Simulation summary

At the PBEsol level, ilmenite-type SnMnO3 (under 5 GPa pressure) shows a (V − V0)/V0 of -3.007 %. According to PBEsol, Al2 B2 N3 Sb1 (space group P3m1) (under 5 GPa pressure) has a (V − V0)/V0 of -2.864 %. According to PBEsol, NbWO5 (niobium tungsten oxide) (space group I4mm) (under 1.5 GPa pressure) has a (V − V0)/V0 of -1.068 %. At the r2SCAN level, WMo2N3 (tungsten molybdenum nitride) (space group P6_3/mmc) (under 5 GPa pressure) shows a (V − V0)/V0 of -1.284 %.